Calculated properties

Within PBEsol ΔSCF on r²SCAN+rVV10 geometries, a surface Ti atom (bonded to 5 N, and to F of the adsorbate; 0.1 Å below the adsorbate-free surface's top heavy atom; one of 4 alike) beside the adsorbed product of the step WF5* → WF4* + F* (earlier: WF6 dissociates at its bond to F) on clean TiN(100) (coverage 0.86 per nm²) (remark: its lab check passed, but had no case like this; its calibration, in a metal, may not carry over; the product may have lower forms) is found to have an EB(Ti 2p3/2) (EF = 0, calibrated to one experimental line) of 454.91 eV.